DFT results

At the revTPSS level, Cs12K3Au4 [Im-3m] shows a mean atomic volume of 80.9 Å3/atom. According to r²SCAN, Pd8CuGe2 [Immm] has a total magnetic moment per atom of 0.00 μ_B/atom.